DFT results

We ran PBE on V6BiSb (P-6m2) (+3% biaxial strain in the (11-20) plane, other dimensions held) and found that its average nearest-neighbor distance is 2.542 angstrom, its d_min(Sb–first shell) is 2.841 angstrom and its maximum first-shell bond length around antimony is 3.037 angstrom.